An O atom (bonded to 2 Ga and 1 Zn; 2.74 Å from the defect) at interstitial H (charge +1; as a hydroxyl; nearest metals Zn at 2.4 Å, Zn at 2.6 Å, Ga at 2.6 Å, In at 2.8 Å and Ga at 2.8 Å) in amorphous In-Ga-Zn oxide (In:Ga:Zn = 1:1:2) was studied in LAK on r2SCAN geometries (remark: such values missed their lab check; a learned potential made the glass), where its quadrupole coupling C_Q of ¹⁷O equals 5.16 MHz.

An O atom (bonded to 3 In and 1 Ga; 3.28 Å from the defect) at an O vacancy (charge +2; the missing O was bonded to 3 In and 1 Ga; nearest metals In at 2.1 Å, In at 2.2 Å, In at 2.6 Å, Ga at 2.6 Å and In at 3.6 Å) in amorphous In-Ga oxide (In:Ga = 3:1) was studied in DFT (r2SCAN) (remark: such values missed their lab check; a learned potential made the glass), where its quadrupole coupling C_Q of ¹⁷O equals 2.28 MHz and its field-gradient asymmetry η equals 0.64.

An O atom (bonded to 1 In, 1 Ga and 1 Zn at 1.84 to 2.11 Å) in amorphous indium gallium zinc oxide with an atomic ratio of In:Ga:Zn = 2:1:3 (defect-free, quenched sample 6) was studied in HSE06 on r2SCAN geometries (remark: such values missed their lab check; a learned potential made the glass), where its quadrupole coupling C_Q of ¹⁷O equals -5.61 MHz.

An O atom (bonded to 2 Ga and 1 Zn; 2.51 Å from the defect) at interstitial H (charge -1; as a hydroxyl; nearest metals Ga at 2.5 Å, Zn at 2.6 Å, Zn at 2.7 Å, Ga at 2.7 Å and Ga at 3.6 Å) in amorphous Ga-Zn-O with Ga:Zn = 1:1 was studied in LAK on r2SCAN geometries (remark: such values missed their lab check; a learned potential made the glass; metals trap two of the electrons; includes a lasting rearrangement of the glass), where its quadrupole coupling C_Q of ¹⁷O equals 4.56 MHz.

An O atom (bonded to 3 Ga; 2.61 Å from the defect) at an O vacancy holding one H (charge -1; as H on metal; the missing O was bonded to 3 Ga; nearest metals Ga at 1.9 Å, Ga at 2.0 Å, Ga at 2.2 Å, Ga at 3.0 Å and Ga at 3.2 Å) in amorphous Ga2O3 was studied in DFT (r2SCAN) (remark: such values missed their lab check; a learned potential made the glass; metals trap two of the electrons), where its quadrupole coupling C_Q of ¹⁷O equals 5.47 MHz and its field-gradient asymmetry η equals 0.78.

Within HSE06 on r2SCAN geometries, an O atom (bonded to 3 In and 1 Ga; 2.74 Å from the defect) at an O vacancy holding one H (charge +1; as H on metal; the missing O was bonded to 3 In and 1 Ga; nearest metals In at 2.1 Å, In at 2.3 Å, In at 2.3 Å, Ga at 2.4 Å and Ga at 3.7 Å) in amorphous In-Ga-Zn oxide (In:Ga:Zn = 3:2:1) (remark: such values missed their lab check; a learned potential made the glass) is found to have a quadrupole coupling C_Q of ¹⁷O of -1.71 MHz.

Within LAK on r2SCAN geometries, an O atom (bonded to 1 Ga and 3 Zn; 3.56 Å from the defect) at an O vacancy (charge 0; the missing O was bonded to 1 Ga and 3 Zn; nearest metals Ga at 1.4 Å, Zn at 1.7 Å, Zn at 2.0 Å, Zn at 2.3 Å and Zn at 3.4 Å) in amorphous Ga-Zn oxide (Ga:Zn = 1:5) (remark: such values missed their lab check; a learned potential made the glass) is found to have a quadrupole coupling C_Q of ¹⁷O of 2.78 MHz.

Within DFT (r2SCAN), an O atom (neighbours Ga at 1.86 Å (which has 4 O), Ga at 1.87 Å (4 O), In at 2.17 Å (5 O); 2.55 Å from the defect) at an O vacancy (charge +2; the missing O was bonded to 3 In and 1 Ga; nearest metals In at 2.0 Å, In at 2.2 Å, Ga at 2.4 Å, In at 2.8 Å and Zn at 3.6 Å) in underdense amorphous InGaZnO4 of density 4.75 g/cm³ (remark: such values missed their lab check; a learned potential made the glass; includes a lasting rearrangement of the glass) is found to have a quadrupole coupling C_Q of ¹⁷O of 2.67 MHz and a field-gradient asymmetry η of 0.25.

An O atom (bonded to 2 In, 1 Ga and 1 Zn; 2.64 Å from the defect) at an O vacancy (charge 0; the missing O was bonded to 2 In and 2 Ga; nearest metals In at 1.9 Å, Ga at 2.1 Å, Ga at 2.2 Å, In at 2.4 Å and Zn at 2.9 Å) in amorphous indium gallium zinc oxide with an atomic ratio of In:Ga:Zn = 2:1:2 was studied in DFT (r2SCAN) (remark: such values missed their lab check; a learned potential made the glass; it may ionize in a larger cell; the sign means little, as η is near 1), where its quadrupole coupling C_Q of ¹⁷O equals 1.99 MHz and its field-gradient asymmetry η equals 0.90.

Within DFT (r2SCAN), an O atom (bonded to 1 In and 2 Ga; 2.50 Å from the defect) at an O vacancy with one H 2.7 Å away (charge -1; as H on metal; the missing O was bonded to 2 In and 1 Ga; the metals nearest to the vacant site are In at 1.5 Å, Ga at 1.7 Å, In at 2.9 Å, Zn at 3.2 Å and In at 3.3 Å) in amorphous indium gallium zinc oxide with an atomic ratio of In:Ga:Zn = 3:1:1 (remark: such values missed their lab check; a learned potential made the glass; metals trap two of the electrons, and in HSE06 such forms are almost never as stable as charge +1; includes a lasting rearrangement of the glass) is found to have a quadrupole coupling C_Q of ¹⁷O of 4.49 MHz and a field-gradient asymmetry η of 0.47.

Within HSE06 on r2SCAN geometries, an O atom (bonded to 4 In; 2.93 Å from the defect) at interstitial H (charge -1; as a hydroxyl; nearest metals Zn at 2.5 Å, In at 2.6 Å, In at 2.9 Å, In at 2.9 Å and In at 3.0 Å) in amorphous In-Zn oxide (In:Zn = 5:1) (remark: such values missed their lab check; a learned potential made the glass; it may ionize in a larger cell; metals trap two of the electrons, and in HSE06 such forms are almost never as stable as charge +1) is found to have a quadrupole coupling C_Q of ¹⁷O of -2.19 MHz.

An O atom (bonded to 4 Zn; 3.95 Å from the defect) at interstitial H (charge -1; as a hydroxyl; nearest metals Ga at 2.3 Å, Zn at 2.4 Å, Ga at 2.6 Å, Ga at 2.7 Å and Zn at 2.8 Å) in amorphous Ga-Zn-O with Ga:Zn = 1:2 was studied in DFT (r2SCAN) (remark: such values missed their lab check; a learned potential made the glass; it may ionize in a larger cell; metals trap two of the electrons, and in HSE06 such forms are almost never as stable as charge +1), where its quadrupole coupling C_Q of ¹⁷O equals -1.72 MHz and its field-gradient asymmetry η equals 0.21.

Within HSE06 on r2SCAN geometries, an O atom (bonded to 2 In and 2 Zn at 1.99 to 2.16 Å) in amorphous indium gallium zinc oxide with an atomic ratio of In:Ga:Zn = 1:3:6 (defect-free, quenched sample 8) (remark: such values missed their lab check; a learned potential made the glass) is found to have a quadrupole coupling C_Q of ¹⁷O of -1.79 MHz.

Within HSE06 on r2SCAN geometries, an O atom (bonded to 4 In at 2.08 to 2.19 Å) in amorphous In-Zn-O with In:Zn = 2:1 (defect-free, quenched sample 8) (remark: such values missed their lab check; a learned potential made the glass) is found to have a quadrupole coupling C_Q of ¹⁷O of -2.42 MHz.

An O atom (bonded to 2 In and 2 Zn; 2.90 Å from the defect) at an O vacancy (charge 0; the missing O was bonded to 2 In, 1 Ga and 1 Zn; nearest metals Ga at 2.2 Å, Zn at 2.2 Å, In at 2.3 Å, In at 2.6 Å and In at 3.0 Å) in amorphous indium gallium zinc oxide with an atomic ratio of In:Ga:Zn = 2:1:1 was studied in DFT (r2SCAN) (remark: such values missed their lab check; a learned potential made the glass; includes a lasting rearrangement of the glass), where its quadrupole coupling C_Q of ¹⁷O equals -1.17 MHz and its field-gradient asymmetry η equals 0.76.

An O atom (bonded to 3 In and 1 Zn; 3.80 Å from the defect) at an O vacancy holding one H (charge +1; as H on metal; the missing O was bonded to 4 Zn; nearest metals Zn at 1.8 Å, Zn at 1.8 Å, Zn at 2.0 Å, Zn at 2.4 Å and Zn at 3.1 Å) in amorphous In-Zn-O with In:Zn = 1:2 was studied in LAK on r2SCAN geometries (remark: such values missed their lab check; a learned potential made the glass), where its quadrupole coupling C_Q of ¹⁷O equals 2.62 MHz.

Within LAK on r2SCAN geometries, an O atom (bonded to 3 Ga and 1 Zn; to 2 Ga and 1 Zn without the defect; 2.30 Å from the defect) at an O vacancy holding one H (charge -1; as H on metal; the missing O was bonded to 1 In and 2 Ga; nearest metals In at 1.8 Å, Ga at 1.8 Å, Ga at 2.4 Å, Ga at 3.2 Å and Ga at 3.3 Å) in amorphous indium gallium zinc oxide with an atomic ratio of In:Ga:Zn = 1:4:1 (remark: such values missed their lab check; a learned potential made the glass; metals trap two of the electrons, and in HSE06 such forms are almost never as stable as charge +1) is found to have a quadrupole coupling C_Q of ¹⁷O of -2.93 MHz.

Within DFT (r2SCAN), an O atom (bonded to 1 In and 2 Ga; 3.24 Å from the defect) at an O vacancy (charge 0; the missing O was bonded to 1 In, 1 Ga and 1 Zn; nearest metals Ga at 1.6 Å, Zn at 1.8 Å, In at 2.5 Å, Zn at 3.2 Å and Ga at 3.3 Å) in amorphous indium gallium zinc oxide with an atomic ratio of In:Ga:Zn = 1:2:1 (remark: such values missed their lab check; a learned potential made the glass) is found to have a quadrupole coupling C_Q of ¹⁷O of 6.14 MHz and a field-gradient asymmetry η of 0.26.

An O atom (bonded to 3 In and 1 Zn; 3.93 Å from the defect) at interstitial H (charge -1; as H on metal; nearest metals Ga at 1.6 Å, In at 2.9 Å, In at 3.1 Å, Zn at 3.2 Å and In at 3.3 Å) in amorphous indium gallium zinc oxide with an atomic ratio of In:Ga:Zn = 10:1:1 was studied in LAK on r2SCAN geometries (remark: such values missed their lab check; a learned potential made the glass; the structure isn't a minimum in HSE06; usually not the lowest form at this charge), where its quadrupole coupling C_Q of ¹⁷O equals 2.17 MHz.

Within HSE06 on r2SCAN geometries, an O atom (bonded to 2 In and 1 Ga at 1.83 to 2.14 Å) in amorphous indium gallium zinc oxide with an atomic ratio of In:Ga:Zn = 2:3:1 (defect-free, quenched sample 5) (remark: such values missed their lab check; a learned potential made the glass) is found to have a quadrupole coupling C_Q of ¹⁷O of 4.36 MHz.

Within DFT (r2SCAN), an O atom (bonded to 2 In and 1 Ga at 1.84 to 2.12 Å) in amorphous In-Ga-O with In:Ga = 1:1 (defect-free, quenched sample 8) (remark: such values missed their lab check; a learned potential made the glass) is found to have a quadrupole coupling C_Q of ¹⁷O of 3.75 MHz and a field-gradient asymmetry η of 0.87.

An O atom (bonded to 1 In and 3 Zn; 3.57 Å from the defect) at interstitial H (charge +1; as a hydroxyl; nearest metals Zn at 2.2 Å, Zn at 2.3 Å, Zn at 2.5 Å, Zn at 2.7 Å and Zn at 2.7 Å) in amorphous In-Zn-O with In:Zn = 1:3 was studied in DFT (r2SCAN) (remark: such values missed their lab check; a learned potential made the glass), where its quadrupole coupling C_Q of ¹⁷O equals 0.79 MHz and its field-gradient asymmetry η equals 0.24.

Within HSE06 on r2SCAN geometries, an O atom (bonded to 2 In and 2 Zn; 3.79 Å from the defect) at an O vacancy with one H 2.4 Å away (charge -1; as H on metal; the missing O was bonded to 2 In, 1 Ga and 1 Zn; the metals nearest to the vacant site are In at 1.5 Å, In at 1.8 Å, Zn at 2.6 Å, Ga at 2.9 Å and Zn at 3.7 Å) in amorphous In-Ga-Zn oxide (In:Ga:Zn = 5:1:3) (remark: such values missed their lab check; a learned potential made the glass; it may ionize in a larger cell; metals trap two of the electrons, and in HSE06 such forms are almost never as stable as charge +1) is found to have a quadrupole coupling C_Q of ¹⁷O of -2.54 MHz.

Within DFT (r2SCAN), an O atom (bonded to 1 Ga and 2 Zn; 3.21 Å from the defect) at an O vacancy with one H 3.5 Å away (charge -1; as H on metal; the missing O was bonded to 2 Ga and 1 Zn; the metals nearest to the vacant site are Ga at 1.3 Å, Ga at 1.8 Å, Zn at 2.1 Å, Ga at 3.2 Å and Ga at 3.5 Å) in amorphous Ga-Zn-O with Ga:Zn = 2:1 (remark: such values missed their lab check; a learned potential made the glass; metals trap two of the electrons) is found to have a quadrupole coupling C_Q of ¹⁷O of 5.02 MHz and a field-gradient asymmetry η of 0.30.